Simulation summary

single Ag adatom at an A step (with a square microfacet) of Ti(0001) by DFT-PBEsol → distance to the nearest Ti atom (at the step's foot) 2.74 Å, magnitude of its Hirshfeld spin moment (at the step's foot) 0.02 μB